DFT results

Sr2PdAl2Ga [P-6m2, no. 187] / MACE-MPA-0 (machine-learned potential) / formation energy -0.48 eV atom⁻¹